Calculations on PdTi2V2 (I4/mmm, #139) with r2SCAN meta-GGA yield a bulk resistivity times mean free path along the axis where the product is largest of 23.5 ×10⁻¹⁶ Ω m².
With r2SCAN meta-GGA, we obtain for C4Cr4La (I4/m, #87) a bulk resistivity times mean free path along the axis where the product is largest of 35.8 ×10⁻¹⁶ Ω m².
Calculations on YAgAu3 (P21/m) with r2SCAN meta-GGA yield a bulk resistivity times mean free path along the axis where the product is largest of 20.5 ×10⁻¹⁶ Ω m².
Calculations on Sr6Bi3O2 (I4/mmm) with r2SCAN+rVV10 yield a bulk resistivity times mean free path along the axis where the product is largest of 127 ×10⁻¹⁶ Ω m².
Calculations on GeScTe (P4/nmm, #129) with r2SCAN meta-GGA yield a bulk resistivity times mean free path along the axis where the product is largest of 23.7 ×10⁻¹⁶ Ω m².
With r2SCAN meta-GGA, we obtain for La2N4P (Pnma, #62) a bulk resistivity times mean free path along the axis where the product is largest of 65.3 ×10⁻¹⁶ Ω m² and a degree of transport spin polarisation of -65 %.
Calculations on GaHf4Pd (I422, #97) with r2SCAN meta-GGA yield a bulk resistivity times mean free path along the axis where the product is largest of 28.4 ×10⁻¹⁶ Ω m².
Calculations on Ca11O24Re4 (I4_1, #80) with r2SCAN meta-GGA yield a bulk resistivity times mean free path along the axis where the product is largest of 332 ×10⁻¹⁶ Ω m² and a degree of transport spin polarisation of 94 %.
Calculations on Au3Sr2Zn2 (Cmcm, #63) with r2SCAN meta-GGA yield a bulk resistivity times mean free path along the axis where the product is largest of 21.3 ×10⁻¹⁶ Ω m².
With r2SCAN meta-GGA, we obtain for Zr4Ga3 (P6/mmm) a bulk resistivity times mean free path along the axis where the product is largest of 26.4 ×10⁻¹⁶ Ω m².
With r2SCAN meta-GGA, we obtain for ScSe2Y (R3m, #160) a bulk resistivity times mean free path along the axis where the product is largest of 73.5 ×10⁻¹⁶ Ω m².
Calculations on Hf4ScZn5 (P4/mmm, #123) with r2SCAN meta-GGA yield a bulk resistivity times mean free path along the axis where the product is largest of 40.8 ×10⁻¹⁶ Ω m².
With r2SCAN meta-GGA, we obtain for Ca2Ga2Sr (P4/mbm, #127) a bulk resistivity times mean free path along the axis where the product is largest of 40.9 ×10⁻¹⁶ Ω m².
With r2SCAN meta-GGA, we obtain for Cu9Al2Ge (P4/mmm) a bulk resistivity times mean free path along the axis where the product is largest of 9.81 ×10⁻¹⁶ Ω m².
With r2SCAN meta-GGA, we obtain for Ga3PdSc4 (P4/mmm, #123) a bulk resistivity times mean free path along the axis where the product is largest of 42.7 ×10⁻¹⁶ Ω m².
Calculations on Ca3YZn4 (P4/mmm) with r2SCAN meta-GGA yield a bulk resistivity times mean free path along the axis where the product is largest of 18.3 ×10⁻¹⁶ Ω m².
With r2SCAN+rVV10, we obtain for La2GaTe (P4/mmm) a bulk resistivity times mean free path along the axis where the product is largest of 23.2 ×10⁻¹⁶ Ω m².
Calculations on Ca2MgPd2 (P4/mbm) with r2SCAN meta-GGA yield a bulk resistivity times mean free path along the axis where the product is largest of 25.3 ×10⁻¹⁶ Ω m².
With r2SCAN+rVV10, we obtain for Ba3MnPuS6 (R-3c, #167) a bulk resistivity times mean free path along the axis where the product is largest of 398 ×10⁻¹⁶ Ω m² and a degree of transport spin polarisation of 100 %.
Calculations on LaMgZn2 (P6_3/mmc, #194) with r2SCAN meta-GGA yield a bulk resistivity times mean free path along the axis where the product is largest of 42.6 ×10⁻¹⁶ Ω m².
Calculations on HfTi4Rh5 (P4/mmm) with r2SCAN meta-GGA yield a bulk resistivity times mean free path along the axis where the product is largest of 20.7 ×10⁻¹⁶ Ω m².
Calculations on Fe2Rh (P-3m1, #164) with r2SCAN meta-GGA yield a bulk resistivity times mean free path along the axis where the product is largest of 21.0 ×10⁻¹⁶ Ω m² and a degree of transport spin polarisation of 74 %.
With r2SCAN meta-GGA, we obtain for La3Au4Si4 (Immm) a bulk resistivity times mean free path along the axis where the product is largest of 61.7 ×10⁻¹⁶ Ω m².
With r2SCAN meta-GGA, we obtain for Ba2Ir2NSn2 (C2/m, #12) a bulk resistivity times mean free path along the axis where the product is largest of 42.9 ×10⁻¹⁶ Ω m².